vdW-DF-C09 run on monoclinic ordered W0.5Mo0.5Te2 (Pm, #6), neutral point defect W(Te) (site 6 of 8), 24-atom supercell, elemental reference states (remark: doubtful: it includes the strain energy of another functional's geometry) finished: formation energy = 4.03 eV
rSCAN run on trigonal ordered In1.5Al1.5N2P (P3m1, #156), neutral point defect V(In) (site 2 of 3), 36-atom supercell, elemental reference states (remark: doubtful: it includes the strain energy of another functional's geometry) finished: formation energy = -0.20 eV
PET-OMat-S (machine-learned potential) run on trigonal Sn3STe2 (P-3m1, #164), neutral point defect V(Sn) (next to 3 S and 3 Te), 24-atom supercell, elemental reference states finished: formation energy = 0.50 eV
DFT-PBE run on B2 TiZn (Pm-3m, #221), neutral point defect V(Ti), Zn-rich case, periodic cell with 32 atoms (remark: doubtful) finished: formation energy = 1.41 eV
DFT-PBE run on SrAuSi3 (I4mm), neutral Sr vacancy, 25-atom cell, from the pure elements (remark: doubtful) finished: formation energy = 2.95 eV
SevenNet-0 (machine-learned potential) run on rhombohedral GaVC2 (R3m, #160), neutral point defect Ga(V), 28-atom supercell, elemental reference states finished: formation energy = 0.83 eV
DFT (LDA) run on trigonal ordered W0.5Mo0.5SSe (P3m1, #156), neutral point defect V(S) (next to 3 Mo), 24-atom supercell, elemental reference states (remark: doubtful: it includes the strain energy of another functional's geometry) finished: formation energy = 3.73 eV
DFT-r2SCAN run on monoclinic MgZn5S6 (Cm, #8), neutral point defect V(S) (site 1 of 6), 36-atom supercell, elemental reference states finished: formation energy = 4.23 eV